Compound & Space group & Functional & Result \\
\hline
orthorhombic Cu$_{3}$STe$_{2}$ & Cmcm & r²SCAN & ρλ product along the least favorable axis 89.9 ×10⁻¹⁶ Ω m² \\
tetragonal Ag$_{2}$Au$_{4}$Ba & I4/mmm & r²SCAN & ρλ product along the least favorable axis 23.0 ×10⁻¹⁶ Ω m² \\
tetragonal MnRh$_{6}$V & P4/mmm & r²SCAN & ρλ product along the least favorable axis 15.6 ×10⁻¹⁶ Ω m² \\
Ba2Au4Ge3Bi & P-4m2 & r²SCAN & ρλ product along the least favorable axis 36.8 ×10⁻¹⁶ Ω m² \\
tetragonal Ge$_{2}$NdPt$_{2}$ & I4/mmm & r²SCAN & ρλ product along the least favorable axis 13.7 ×10⁻¹⁶ Ω m² \\
FeNi12As3 & P4/mmm & r²SCAN & ρλ product along the least favorable axis 17.1 ×10⁻¹⁶ Ω m²; charge-current spin polarization P$_{j}$ 76 % \\
rhombohedral C$_{3}$SSe$_{3}$Y$_{8}$ & R-3m & r²SCAN & ρλ product along the least favorable axis 51.3 ×10⁻¹⁶ Ω m² \\
tetragonal Au$_{3}$Cu$_{12}$Zn & P4/mmm & r²SCAN & ρλ product along the least favorable axis 8.56 ×10⁻¹⁶ Ω m² \\